First-principles data

two-atom system of uncharged He and Rh in free space, lowest-lying state found, classical elastic scattering, repulsive part of the interaction, vs. relative kinetic energy by scalar-relativistic ωB97M-V (remark: not checked against measurements) -> momentum transfer cross-section σ$_{mt}$ at a collision energy of 100 eV 1.51 Å², momentum transfer cross-section σ$_{mt}$ at a collision energy of 300 eV 0.790 Å², momentum transfer cross-section σ$_{mt}$ at a collision energy of 1000 eV 0.333 Å², momentum transfer cross-section σ$_{mt}$ at a collision energy of 3000 eV 0.119 Å²
two-atom system of uncharged Si and Cs in free space, lowest-lying state found, classical elastic scattering, repulsive part of the interaction, vs. relative kinetic energy by scalar-relativistic PBE0 (remark: not checked against measurements) -> momentum transfer cross-section σ$_{mt}$ at a collision energy of 100 eV 4.70 Å², momentum transfer cross-section σ$_{mt}$ at a collision energy of 300 eV 2.64 Å², momentum transfer cross-section σ$_{mt}$ at a collision energy of 1000 eV 1.29 Å², momentum transfer cross-section σ$_{mt}$ at a collision energy of 3000 eV 0.609 Å²
isolated neutral P–P atom pair, lowest-lying state found, classical elastic scattering, repulsive part of the interaction, vs. relative kinetic energy by scalar-relativistic PBE0 (remark: not checked against measurements) -> momentum transfer cross-section σ$_{mt}$ at a collision energy of 100 eV 3.01 Å², momentum transfer cross-section σ$_{mt}$ at a collision energy of 300 eV 1.60 Å², momentum transfer cross-section σ$_{mt}$ at a collision energy of 1000 eV 0.727 Å², momentum transfer cross-section σ$_{mt}$ at a collision energy of 3000 eV 0.298 Å²
two-atom system of uncharged C and Ge in free space, lowest-lying state found, classical elastic scattering, repulsive part of the interaction, vs. relative kinetic energy by scalar-relativistic MP2 (remark: not checked against measurements) -> momentum transfer cross-section σ$_{mt}$ at a collision energy of 100 eV 2.14 Å², momentum transfer cross-section σ$_{mt}$ at a collision energy of 300 eV 1.18 Å², momentum transfer cross-section σ$_{mt}$ at a collision energy of 1000 eV 0.558 Å², momentum transfer cross-section σ$_{mt}$ at a collision energy of 3000 eV 0.234 Å²
an isolated pair of neutral O and W atoms, lowest electronic state found, classical scattering by the repulsive part of the potential, by centre-of-mass energy by scalar-relativistic Hartree-Fock (remark: not checked against measurements) -> momentum transfer cross-section σ$_{mt}$ at a collision energy of 100 eV 2.76 Å², momentum transfer cross-section σ$_{mt}$ at a collision energy of 300 eV 1.74 Å², momentum transfer cross-section σ$_{mt}$ at a collision energy of 1000 eV 0.917 Å², momentum transfer cross-section σ$_{mt}$ at a collision energy of 3000 eV 0.446 Å²
two-atom system of uncharged Pd and Xe in free space, lowest-lying state found, classical elastic scattering, repulsive part of the interaction, vs. relative kinetic energy by scalar-relativistic ωB97M-V (remark: not checked against measurements) -> momentum transfer cross-section σ$_{mt}$ at a collision energy of 100 eV 5.39 Å², momentum transfer cross-section σ$_{mt}$ at a collision energy of 300 eV 3.56 Å², momentum transfer cross-section σ$_{mt}$ at a collision energy of 1000 eV 2.03 Å², momentum transfer cross-section σ$_{mt}$ at a collision energy of 3000 eV 1.10 Å²
an isolated pair of neutral N and As atoms, lowest electronic state found, classical scattering by the repulsive part of the potential, by centre-of-mass energy by scalar-relativistic MP2 (remark: not checked against measurements) -> momentum transfer cross-section σ$_{mt}$ at a collision energy of 100 eV 2.39 Å², momentum transfer cross-section σ$_{mt}$ at a collision energy of 300 eV 1.36 Å²
two-atom system of uncharged P and Rh in free space, lowest-lying state found, classical elastic scattering, repulsive part of the interaction, vs. relative kinetic energy by scalar-relativistic CCSD(T) (remark: not checked against measurements) -> momentum transfer cross-section σ$_{mt}$ at a collision energy of 100 eV 3.60 Å², momentum transfer cross-section σ$_{mt}$ at a collision energy of 300 eV 2.29 Å², momentum transfer cross-section σ$_{mt}$ at a collision energy of 1000 eV 1.18 Å², momentum transfer cross-section σ$_{mt}$ at a collision energy of 3000 eV 0.568 Å²
two-atom system of uncharged O and F in free space, lowest-lying state found, classical elastic scattering, repulsive part of the interaction, vs. relative kinetic energy by scalar-relativistic CCSD(T) (remark: not checked against measurements; the basis may hold a barely bound electron too tightly) -> momentum transfer cross-section σ$_{mt}$ at a collision energy of 100 eV 1.33 Å², momentum transfer cross-section σ$_{mt}$ at a collision energy of 300 eV 0.751 Å², momentum transfer cross-section σ$_{mt}$ at a collision energy of 1000 eV 0.324 Å², momentum transfer cross-section σ$_{mt}$ at a collision energy of 3000 eV 0.114 Å²
two-atom system of uncharged O and Hf in free space, lowest-lying state found, classical elastic scattering, repulsive part of the interaction, vs. relative kinetic energy by scalar-relativistic LDA (remark: not checked against measurements) -> momentum transfer cross-section σ$_{mt}$ at a collision energy of 100 eV 2.66 Å², momentum transfer cross-section σ$_{mt}$ at a collision energy of 300 eV 1.69 Å², momentum transfer cross-section σ$_{mt}$ at a collision energy of 1000 eV 0.897 Å², momentum transfer cross-section σ$_{mt}$ at a collision energy of 3000 eV 0.437 Å²
an isolated pair of neutral Rh and I atoms, lowest electronic state found, classical scattering by the repulsive part of the potential, by centre-of-mass energy by scalar-relativistic LDA (remark: not checked against measurements) -> momentum transfer cross-section σ$_{mt}$ at a collision energy of 100 eV 5.28 Å², momentum transfer cross-section σ$_{mt}$ at a collision energy of 300 eV 3.49 Å², momentum transfer cross-section σ$_{mt}$ at a collision energy of 1000 eV 1.96 Å², momentum transfer cross-section σ$_{mt}$ at a collision energy of 3000 eV 1.07 Å²
two-atom system of uncharged Na and Mo in free space, lowest-lying state found, classical elastic scattering, repulsive part of the interaction, vs. relative kinetic energy by scalar-relativistic CCSD(T) (remark: not checked against measurements; less sure, as one determinant describes the pair poorly) -> momentum transfer cross-section σ$_{mt}$ at a collision energy of 100 eV 3.47 Å², momentum transfer cross-section σ$_{mt}$ at a collision energy of 300 eV 1.92 Å², momentum transfer cross-section σ$_{mt}$ at a collision energy of 1000 eV 0.953 Å², momentum transfer cross-section σ$_{mt}$ at a collision energy of 3000 eV 0.447 Å²
two-atom system of uncharged O and Cl in free space, lowest-lying state found, classical elastic scattering, repulsive part of the interaction, vs. relative kinetic energy by scalar-relativistic Hartree-Fock (remark: not checked against measurements) -> momentum transfer cross-section σ$_{mt}$ at a collision energy of 100 eV 2.02 Å², momentum transfer cross-section σ$_{mt}$ at a collision energy of 300 eV 1.20 Å², momentum transfer cross-section σ$_{mt}$ at a collision energy of 1000 eV 0.507 Å², momentum transfer cross-section σ$_{mt}$ at a collision energy of 3000 eV 0.201 Å²
two-atom system of uncharged H and Nb in free space, lowest-lying state found, classical elastic scattering, repulsive part of the interaction, vs. relative kinetic energy by scalar-relativistic LDA (remark: not checked against measurements) -> momentum transfer cross-section σ$_{mt}$ at a collision energy of 100 eV 1.09 Å², momentum transfer cross-section σ$_{mt}$ at a collision energy of 300 eV 0.505 Å², momentum transfer cross-section σ$_{mt}$ at a collision energy of 1000 eV 0.168 Å², momentum transfer cross-section σ$_{mt}$ at a collision energy of 3000 eV 0.0531 Å²
two-atom system of uncharged Ti and Se in free space, lowest-lying state found, classical elastic scattering, repulsive part of the interaction, vs. relative kinetic energy by scalar-relativistic ωB97M-V (remark: not checked against measurements) -> momentum transfer cross-section σ$_{mt}$ at a collision energy of 100 eV 3.92 Å², momentum transfer cross-section σ$_{mt}$ at a collision energy of 300 eV 2.37 Å², momentum transfer cross-section σ$_{mt}$ at a collision energy of 1000 eV 1.18 Å², momentum transfer cross-section σ$_{mt}$ at a collision energy of 3000 eV 0.585 Å²
two-atom system of uncharged Xe and Bi in free space, lowest-lying state found, classical elastic scattering, repulsive part of the interaction, vs. relative kinetic energy by scalar-relativistic LDA (remark: not checked against measurements) -> momentum transfer cross-section σ$_{mt}$ at a collision energy of 100 eV 6.57 Å², momentum transfer cross-section σ$_{mt}$ at a collision energy of 300 eV 4.17 Å², momentum transfer cross-section σ$_{mt}$ at a collision energy of 1000 eV 2.40 Å², momentum transfer cross-section σ$_{mt}$ at a collision energy of 3000 eV 1.33 Å²
two-atom system of uncharged Ga and Re in free space, lowest-lying state found, classical elastic scattering, repulsive part of the interaction, vs. relative kinetic energy by scalar-relativistic MP2 (remark: not checked against measurements; less sure, as one determinant describes the pair poorly) -> momentum transfer cross-section σ$_{mt}$ at a collision energy of 100 eV 4.54 Å²
an isolated pair of neutral Ar and Co atoms, lowest electronic state found, classical scattering by the repulsive part of the potential, by centre-of-mass energy by scalar-relativistic PBE0 (remark: not checked against measurements) -> momentum transfer cross-section σ$_{mt}$ at a collision energy of 100 eV 3.04 Å², momentum transfer cross-section σ$_{mt}$ at a collision energy of 300 eV 1.79 Å², momentum transfer cross-section σ$_{mt}$ at a collision energy of 1000 eV 0.957 Å², momentum transfer cross-section σ$_{mt}$ at a collision energy of 3000 eV 0.455 Å²
two-atom system of uncharged Na and Se in free space, lowest-lying state found, classical elastic scattering, repulsive part of the interaction, vs. relative kinetic energy by scalar-relativistic MP2 (remark: not checked against measurements) -> momentum transfer cross-section σ$_{mt}$ at a collision energy of 100 eV 2.96 Å², momentum transfer cross-section σ$_{mt}$ at a collision energy of 300 eV 1.74 Å², momentum transfer cross-section σ$_{mt}$ at a collision energy of 1000 eV 0.859 Å², momentum transfer cross-section σ$_{mt}$ at a collision energy of 3000 eV 0.390 Å²
two-atom system of uncharged Xe and Pt in free space, lowest-lying state found, classical elastic scattering, repulsive part of the interaction, vs. relative kinetic energy by scalar-relativistic PBE0 (remark: not checked against measurements) -> momentum transfer cross-section σ$_{mt}$ at a collision energy of 100 eV 5.76 Å², momentum transfer cross-section σ$_{mt}$ at a collision energy of 300 eV 3.86 Å², momentum transfer cross-section σ$_{mt}$ at a collision energy of 1000 eV 2.26 Å², momentum transfer cross-section σ$_{mt}$ at a collision energy of 3000 eV 1.27 Å²
two-atom system of uncharged Mg and Rb in free space, lowest-lying state found, classical elastic scattering, repulsive part of the interaction, vs. relative kinetic energy by scalar-relativistic Hartree-Fock (remark: not checked against measurements) -> momentum transfer cross-section σ$_{mt}$ at a collision energy of 100 eV 3.80 Å², momentum transfer cross-section σ$_{mt}$ at a collision energy of 300 eV 2.01 Å², momentum transfer cross-section σ$_{mt}$ at a collision energy of 1000 eV 0.977 Å², momentum transfer cross-section σ$_{mt}$ at a collision energy of 3000 eV 0.442 Å²
two-atom system of uncharged Sb and Os in free space, lowest-lying state found, classical elastic scattering, repulsive part of the interaction, vs. relative kinetic energy by scalar-relativistic LDA (remark: not checked against measurements) -> momentum transfer cross-section σ$_{mt}$ at a collision energy of 100 eV 5.56 Å², momentum transfer cross-section σ$_{mt}$ at a collision energy of 300 eV 3.68 Å², momentum transfer cross-section σ$_{mt}$ at a collision energy of 1000 eV 2.13 Å², momentum transfer cross-section σ$_{mt}$ at a collision energy of 3000 eV 1.20 Å²
an isolated pair of neutral S and Ga atoms, lowest electronic state found, classical scattering by the repulsive part of the potential, by centre-of-mass energy by scalar-relativistic ωB97M-V (remark: not checked against measurements) -> momentum transfer cross-section σ$_{mt}$ at a collision energy of 100 eV 3.22 Å², momentum transfer cross-section σ$_{mt}$ at a collision energy of 300 eV 1.88 Å², momentum transfer cross-section σ$_{mt}$ at a collision energy of 1000 eV 0.982 Å², momentum transfer cross-section σ$_{mt}$ at a collision energy of 3000 eV 0.464 Å²
two-atom system of uncharged Se and Tl in free space, lowest-lying state found, classical elastic scattering, repulsive part of the interaction, vs. relative kinetic energy by scalar-relativistic MP2 (remark: not checked against measurements) -> momentum transfer cross-section σ$_{mt}$ at a collision energy of 100 eV 5.05 Å², momentum transfer cross-section σ$_{mt}$ at a collision energy of 300 eV 3.30 Å², momentum transfer cross-section σ$_{mt}$ at a collision energy of 1000 eV 1.89 Å², momentum transfer cross-section σ$_{mt}$ at a collision energy of 3000 eV 1.04 Å²